Calculated properties

r²SCAN run on CrRh2Zn (P4/mmm) finished: ε″ (interband, 0.5 eV) = 64, ε″ (interband, 0.75 eV) = 51, ε″ (interband, 1 eV) = 44, ε″ (interband, 1.25 eV) = 37, ε″ (interband, 1.5 eV) = 39, ε″ (interband, 2 eV) = 33